Simulation summary

crystal	symmetry	functional	density of states within about 0.2 eV of the Fermi energy [states/eV per atom]
TaWMoP3	#174	DFT-PBE	0.322